Computed values

When monoclinic CaBiO2Cl(010) (P21/m) (film thickness 4.1 Å) is calculated with r2SCAN+D4+SOC (remark: doubtful: it includes the strain energy of another functional's geometry), the E_surf is 0.58 J m⁻².

When cubic CoCuAl2(110) (Fm-3m) (film thickness 4.1 Å) is calculated with SevenNet-0 (machine-learned potential), the E_surf is 1.35 J m⁻².

We ran GW (G0W0@r2SCAN) on a neutral sodium-on-gallium antisite (NaGa) in monoclinic NaIn2GaI4 (P2/m) (32 atoms per supercell) and found that its theoretical largest Eg near the Fermi energy is 2.541 eV and its theoretical ε(lowest unoccupied) − ε(highest occupied) is 2.541 eV.

We ran r2SCAN+SOC on a neutral Rh vacancy (site 1 of 2) in Rh4PdAl5 (P4/mmm) (40-atom cell) and found that its near-Fermi-level density of states (DOS, window half-width ≈ 0.4 eV) is 0.297 states/eV per atom.

When the (10-10) surface of Mg2Si (P-62m) (6.1 Å film) is calculated with HSE06 hybrid DFT (remark: doubtful), the near-Fermi-level density of states (DOS, window half-width ≈ 0.2 eV) is 0.476 states/eV per atom.

We ran r2SCAN meta-GGA on cubic NaSrAs (F-43m) and found that its electron effective mass m* is 0.20 m_e.

We ran GGA-PBEsol on tetragonal Cu4ZrS4 (I-42m) and found that its bulk modulus B0 is 87 GPa.

When a substitutional palladium impurity at the silver site (PdAg) in tetragonal Ag2ZnSnS4 (I-42m) (1/8 substitution) is calculated with r2SCAN meta-GGA, the lattice parameter a is 5.472 angstrom, the unit-cell parameter c is 12.12 angstrom, the mean dopant-site bond length (CN = 4) is 2.413 angstrom and the ΔV/V (per-atom volumes) is -1.059 %.

We ran HSE06 hybrid DFT on trigonal CdBiSb(11-20) (P3m1) (film thickness 10.6 Å) (remark: doubtful: it includes the strain energy of another functional's geometry) and found that its E_surf is 0.24 J m⁻².

When cubic ordered BaSrSi0.75Ge0.25 (P-43m) is calculated with PBEsol+D3(BJ), the electron effective mass m* is 0.18 m_e.

We ran GGA-PBEsol on hexagonal Pt2Si3(10-10) (P63/mmc) (film thickness 13.5 Å) and found that its workfunction is 4.97 eV.

We ran DFT-LDA on orthorhombic CuTiGe(010) (Pnma) (film thickness 7.6 Å) and found that its near-Fermi-level density of states (DOS, window half-width ≈ 0.2 eV) is 0.802 states/eV per atom.

When triclinic Cu2HfSSe2 (P-1) is calculated with HSE06 hybrid DFT, the theoretical largest Eg near the Fermi energy is 1.435 eV and the theoretical ε(lowest unoccupied) − ε(highest occupied) is 1.435 eV.

When triclinic Co4Rh2Ni5 (P1) is calculated with HSE06 hybrid DFT (remark: doubtful: it includes the strain energy of another functional's geometry), the ΔE_mix vs. P-1 Rh6Ni5 and P-1 Co6Ni5 is -36.14 meV/atom.

When neutral argon at an interstitial site (Ar(i)) in trigonal RbGeO6I (P312) (27-atom cell, μi = μi(pure element)) is calculated with SevenNet-l3i5+D3(BJ) (machine-learned potential), the defect formation energy is 0.09 eV.

We ran HSE06 hybrid DFT on a neutral missing silver atom (VAg) in hexagonal AgCuO2 (P63/mmc) (32 atoms per supercell) and found that its near-Fermi-level density of states (DOS, window half-width ≈ 0.4 eV) is 0.106 states/eV per atom, its spin polarization near EF is 82.73 %, its total spin magnetic moment of the cell is 15 Bohr magnetons and its maximum local spin moment is 1.059 Bohr magnetons.

When a substitutional chlorine impurity at the oxygen site (ClO) (site 1 of 5) in monoclinic CoC14N2H18O5 (Pm) (1/5 substitution) is calculated with HLE17, the total spin magnetic moment of the cell is 1.994 Bohr magnetons and the maximum local spin moment is 2.519 Bohr magnetons.

When Sc substituting for V in 1T-VS2 (P-3m1) (1 in 9) is calculated with HSE06+D3(BJ), the maximum local spin moment is 1.399 Bohr magnetons.

We ran HSE06 hybrid DFT on Pb3SSeTe (C2/m) and found that its theoretical Eg is 0.75 eV.

When ScTiIr (P31m) is calculated with HSE12s, the near-Fermi-level density of states (DOS, window half-width ≈ 0.4 eV) is 0.781 states/eV per atom.

When Se substituting for Cl (site 2 of 2) in NiCl2 (P63mc) (1 in 16) is calculated with rVV10, the total spin magnetic moment of the cell is 15 Bohr magnetons and the maximum local spin moment is 1.487 Bohr magnetons.

When tetragonal Rb4OBr2(100) (I4/mmm) (film thickness 8.1 Å) is calculated with HSE06 hybrid DFT, the theoretical Eg is 1.48 eV.

We ran HSE06 hybrid DFT on LaRhP (I41md) and found that its near-Fermi-level density of states (DOS, window half-width ≈ 0.2 eV) is 0.405 states/eV per atom.

When a substitutional titanium impurity at the tantalum site (TiTa) in tetragonal TaW7 (P-4m2) (1/4 substitution) is calculated with r2SCAN meta-GGA, the lattice parameter a is 5.074 angstrom, the unit-cell parameter c is 5.064 angstrom, the mean dopant-site bond length (CN = 14) is 2.936 angstrom and the ΔV/V (per-atom volumes) is -0.418 %.